Simulation summary

Task: estimate the DFT (r2SCAN) result for F on the O site in LiNbO3-type lithium tantalate.
Answer: d_NN(F–Li) at q = +1 2.07 angstrom, displacement of F from the lattice site in charge state +1 0.08 angstrom, d_NN(F–Li) at q = 0 2.02 angstrom and displacement of F from the lattice site in charge state 0 0.09 angstrom